PBE0-D3(BJ)//ωB97X-D3(BJ) predicts that the gas-phase ion-pair formation e⁻ + BH3(OMe2) → BH2(OMe2)⁺ + H⁻ + e⁻ (remark: not checked against measurements) has a 0 K thermochemical limit for the reaction of 8.70 eV.

B2GP-PLYP-D3(BJ)//ωB97X-D3(BJ) gives gas-phase negative ion formation via e⁻ + WSF₃ → WSF₂ + F⁻ (remark: not checked against measurements) a 0 K thermochemical limit for the reaction of 1.51 eV.

r2SCAN-D4//ωB97X-D3(BJ) predicts that the gas-phase dissociative electron attachment e⁻ + SiH(OEt)2 → SiH(OEt) + OEt⁻ (remark: not checked against measurements) has a 0 K thermochemical limit for the reaction of 1.89 eV.

ωB97M-V//ωB97X-D3(BJ) gives the gas-phase dissociative ionization e⁻ + AlH2(vinyl) → AlH2⁺ + C2H3 + 2 e⁻ (remark: not checked against measurements) a 0 K thermochemical limit for the reaction of 10.94 eV.

CCSD(T)//ωB97X-D3(BJ) gives the gas-phase dissociative electron attachment e⁻ + ReBr3 → ReBr2 + Br⁻ (remark: not checked against measurements) a 0 K thermochemical limit for the reaction of -0.67 eV.

PBE0-D3(BJ)//ωB97X-D3(BJ) gives the gas-phase dissociative electron attachment e⁻ + SiMe2Br → SiMeBr⁻ + CH3 (remark: not checked against measurements) a 0 K thermochemical limit for the reaction of 1.45 eV.

ωB97M-V//ωB97X-D3(BJ) predicts that the electron-attachment-induced fragmentation of vapor-phase PH₂(SiH₃) into PH(SiH₃)⁻ and neutral H (remark: not checked against measurements) has a 0 K thermochemical limit for the reaction of 1.62 eV.

CCSD(T)//ωB97X-D3(BJ) gives the gas-phase dissociative ionization e⁻ + MoF6 → MoF5⁺ + F + 2 e⁻ (remark: not checked against measurements; some of this molecule's thresholds have a large triples correction) a 0 K thermochemical limit for the reaction of 13.80 eV.